Computed values

1. molybdenite (MoS2) in P6_3/mmc, defect pair of substitutional Re on the Mo site and a missing Mo atom, 2H polytype, at the measured lattice, charge -1, atom: S with 2 Mo at 2.34 to 2.38 Å, 2.5 Å from the defect: PBEsol ΔSCF on r2SCAN geometries (remark: such values missed their lab check, which had only other elements) S 2p BE shift vs. pristine crystal -1.46 eV
2. c-BN, defect pair of substitutional S on the N site and a missing B atom, charge -2, atom: S with 3 B at 1.79 Å, part of the defect: r2SCAN ΔSCF (remark: such values missed their lab check, which had only other elements) S 2p XPS chemical shift vs. S on the N site (q = +1) -3.86 eV, initial-state contribution to the S 2p core-level shift relative to substitutional S on the N site in charge state +1 -3.92 eV, core-hole screening contribution to the S 2p binding-energy shift with respect to substitutional S_N with charge +1 0.06 eV
3. GaN, defect pair of substitutional Li on the Ga site and substitutional S on the N site, charge -1, atom: S with 1 Li at 2.22 Å and 3 Ga at 2.22 to 2.23 Å, part of the defect: PBEsol ΔSCF on r2SCAN geometries (remark: such values missed their lab check, which had only other elements) S 2p XPS chemical shift vs. S on the N site (q = +1) -1.31 eV
4. monoclinic HfO2, defect pair of substitutional S on the O site and substitutional Sr on the Hf site, charge +2, on the O site with 3 Hf at 2.04 to 2.14 Å, atom: S with 2 O at 1.65 to 1.66 Å, 4 Hf at 2.47 to 3.28 Å and 1 Sr at 3.00 Å, part of the defect: r2SCAN ΔSCF (remark: such values missed their lab check, which had only other elements) S 2p XPS chemical shift vs. S on the O site (q = 0) 4.96 eV, initial-state contribution to the S 2p core-level shift relative to substitutional S on the O site in charge state 0 4.75 eV, core-hole screening contribution to the S 2p binding-energy shift with respect to substitutional S_O with charge 0 0.21 eV
5. non-crystalline HfO2 on top of a single WS2 monolayer, S atom (bonded to 3 W at 2.37 to 2.38 Å; 3.2 Å from the defect's centre; 1.4 Å into the monolayer WS2 from the other interface) at an S vacancy (charge -1; spin moment 1 μB; 1.5 Å into the monolayer WS2 from the interface) in a stack: HSE06 ΔSCF on HSE06+D3(BJ) geometries (remark: atoms' shifts narrowly missed their lab check; one small model of the interface; the mean of any spin-split line) S 2p core-level binding energy shift, referenced to the mean line inside monolayer WS2 without the defect -0.61 eV
6. zincblende ZnS in F-43m, missing S atom, charge 0, atom: S with 4 Zn at 2.26 to 2.36 Å, 3.8 Å from the defect: r2SCAN ΔSCF (remark: such values missed their lab check, which had only other elements) S 2p BE shift vs. pristine crystal 0.21 eV, initial-state term of ΔEB(S 2p) (defective minus perfect crystal) 0.22 eV, final-state relaxation contribution to the S 2p BE shift from the perfect-lattice value -0.01 eV
7. 4H-SiC, defect pair of substitutional S on the C site and substitutional Sc on the Si site, 4H polytype, charge +1, on the C site with 4 Si at 1.89 Å and the Si site with 4 C at 1.88 to 1.89 Å, atom: S with 3 Si at 2.17 Å and 1 Sc at 2.46 Å, part of the defect: HSE06 ΔSCF on r2SCAN geometries (remark: such values missed their lab check, which had only other elements) S 2p XPS chemical shift vs. S on the C site (q = +2) -0.83 eV